First-principles data

At the vdW-DF-cx level, Mg4Pt4Zn3In (P-43m) (remark: doubtful: it includes the strain energy of another functional's geometry) shows an energy of mixing from MgPtIn and MgPtZn in the F-43m structure of 18.05 meV/atom.